| Crystal | Space group | Theory | Remark | Total magnetic moment per atom [μB per atom] |
|---|---|---|---|---|
| Cs4Te3S3 | P2_1 | r2SCAN+rVV10 | - | 0.00 |
| TlBiTe2 (thallium bismuth telluride) | R3m | HSE06+D3 | - | 0.00 |
| Ni5Si3 | P6_3/mcm | r²SCAN | - | 0.00 |
| Ga2V4O13 | C2/m | r2SCAN+U | - | 0.00 |
| Ni4BeSi | C2/m | r²SCAN | - | 0.00 |
| Cu2BeO3 | Pmmn | r2SCAN+U+rVV10 | - | 0.00 |
| KZrBi | P4/nmm | r²SCAN | the magnetic order is undecided | 0.00 |
| CuSc4N4 | I4/mmm | r²SCAN | - | 0.00 |
| MgCdS2 | R3m | r2SCANh | - | 0.00 |
| SrTeO3 (strontium tellurite) | P2_1/c | r2SCANh | - | 0.00 |
| HoNbO3 | Pca21 | r2SCAN+U | 4f moments left out | 0.00 |
| Mg2Pt3O8 | P6_3mc | r²SCAN | - | 0.00 |